[r²SCAN] BaGaF5 (C2/c): hole effective mass at 17 degrees from the crystallographic c direction = 5.3 m_0, hole effective mass at 17° from the normal to the bc plane = 5.9 m_0, mh* (∥ b) = 20 m_0
[r²SCAN+rVV10] Y₂OBr₃ (C2/m): mh* (∥ b) = 4.8 m_0, hole mass along the a-axis = 45 m_0
[r²SCAN] Li₂ClF (P4/nmm): ab-plane hole mass = 1.3 m_0, effective hole mass along the crystallographic c axis = 38 m_0
[r²SCAN] Gd₁₀S₁₉ (P4₂/n): ab-plane hole mass = 1.2 m_0